Formula; Case; Method; Remark; Ionization energy [eV]
In2BrI; two-dimensional crystal; PBEsol; doubtful; 5.5